TaNbW2S8, neutral Ta-on-W antisite in a sheet, 36-atom cell / r2SCAN / density of states within about 0.4 eV of the Fermi energy 0.392 states/eV per atom
Co3Si (P6_3/mmc) / PBEsol / density of states within about 0.4 eV of the Fermi energy 1.318 states/eV per atom
ullmannite-type NiSbSe / WC / density of states within about 0.4 eV of the Fermi energy 0.451 states/eV per atom
thallium metal (P6_3/mmc), Sn_Tl center, under -1% of biaxial strain in the (0001) plane, 1 in 36 / r2SCAN / density of states within about 0.4 eV of the Fermi energy 0.420 states/eV per atom
tungsten mononitride (P6_3/mmc), Sb_W center (site 2 of 2), 1 in 16 / r²SCAN+SOC / density of states within about 0.4 eV of the Fermi energy 0.329 states/eV per atom
Si5C (Imm2), B substituting for C, 20% B / PBE / density of states within about 0.4 eV of the Fermi energy 0.083 states/eV per atom
Si3C2Sn (Cm) / PBE (remark: doubtful) / density of states within about 0.4 eV of the Fermi energy 0.128 states/eV per atom
NbNiAl2 (I-4m2), Ta substituting for Nb, 20% Ta / r2SCAN / density of states within about 0.4 eV of the Fermi energy 0.765 states/eV per atom
CoFe2O4 (Fd-3m), Ni substituting for Fe, 12.5% Ni / PBE (remark: doubtful) / density of states within about 0.4 eV of the Fermi energy 0.714 states/eV per atom / spin polarization near EF -94.20 % / net μ_spin per cell 18 Bohr magnetons / largest atomic spin magnetic moment 2.307 Bohr magnetons
WCuAl4 (Cmme), Ni_Cu center, 1 in 6 / PBE / density of states within about 0.4 eV of the Fermi energy 0.417 states/eV per atom
NbMoS2Se2 (P-6m2), Sb substituting for Nb, 1 in 4 / r²SCAN+rVV10 (remark: doubtful) / density of states within about 0.4 eV of the Fermi energy 0.249 states/eV per atom
CdTiH3F3 (Pmmm) / r2SCAN / density of states within about 0.4 eV of the Fermi energy 0.116 states/eV per atom / spin polarization near EF 72.92 % / largest atomic spin magnetic moment 0.381 Bohr magnetons
Cu3Se2 (Cm), neutral Cu-on-Se antisite, 30-atom cell / r2SCAN (remark: doubtful) / density of states within about 0.4 eV of the Fermi energy 0.474 states/eV per atom
Li3Ag (Fm-3m), neutral Ag vacancy, 32-atom cell / r2SCAN / density of states within about 0.4 eV of the Fermi energy 0.342 states/eV per atom
ruthenium metal / revPBE / density of states within about 0.4 eV of the Fermi energy 0.890 states/eV per atom
rock-salt GeC (Fm-3m) / PBEsol / density of states within about 0.4 eV of the Fermi energy 0.349 states/eV per atom
Li2CdSnGe2 (R3m) / PBE / density of states within about 0.4 eV of the Fermi energy 0.183 states/eV per atom
Zr3TaTe8 (P2/m) / PW91 / density of states within about 0.4 eV of the Fermi energy 0.432 states/eV per atom
CsBiO3 (Pm-3m) / PW91 / density of states within about 0.4 eV of the Fermi energy 0.449 states/eV per atom
AgCuCd (Imma) / SCAN / density of states within about 0.4 eV of the Fermi energy 0.327 states/eV per atom
HfZrN2 (Pmma), C_N center (next to 4 Hf and 2 Zr), 1 in 16 / PBE / density of states within about 0.4 eV of the Fermi energy 0.245 states/eV per atom
TaNb2Al9 (Immm) / r2SCAN / density of states within about 0.4 eV of the Fermi energy 0.157 states/eV per atom
Sn3SiGe2C2 (P3m1) / LDA / density of states within about 0.4 eV of the Fermi energy 0.210 states/eV per atom
Ag2CuSn (P2_1/m), under -1.2% of biaxial strain in the (001) plane (on the ordered crystal's own axes) / PBEsol / density of states within about 0.4 eV of the Fermi energy 0.262 states/eV per atom